DFT results

Crystal & Symmetry & Case & Functional & Result \\
\hline
TlPbY$_{15}$Ni$_{15}$O$_{56}$ & #12 & - & r2SCAN+U & volume per atom 10.9 Å^3/atom \\
strontium indium sulfide (SrIn$_{2}$S$_{4}$) & #62 & - & hybrid DFT (HSE06) & calculated minimum vertical gap between the valence and conduction bands 2.53 eV; calculated fundamental gap including spin–orbit effects 2.39 eV \\
intermetallic NiRu$_{3}$IrPt$_{2}$ & #62 & - & DFT (r2SCAN) & density ρ 16.20 g cm⁻³; signed distance to the hull of all other phases (positive above) 96 meV/atom; crystal binding energy relative to isolated atoms 6.00 eV/atom; total density of states (TDOS) at E$_{F}$ 0.97 per eV per atom \\
titanium gold carbide (Ti$_{4}$Au$_{4}$C$_{3}$) & #166 & - & DFT (r2SCAN) & compression modulus 180 GPa \\
Al4GeSe3 & P-3m1 & - & DFT (r2SCAN) & calculated band gap 0.00 eV \\
Sc4N3Br & P63/mmc & - & DFT (r2SCAN) & volume per atom 13.6 Å^3/atom \\
intermetallic LuNi$_{3}$ & #115 & neutral Ni vacancy, nickel chemical potential at its upper limit & DFT (r2SCAN) & defect formation enthalpy ΔH$_{f}$ 0.76 eV \\
CdIn$_{3}$GeN$_{5}$ & #20 & start: HSE06 & GW (G₀W₀@HSE06) & calculated band gap 1.23 eV \\